[HSE06] ordered SrS₀.₈Se₀.₂ (C2/m, monoclinic): computed energy band gap = 3.32 eV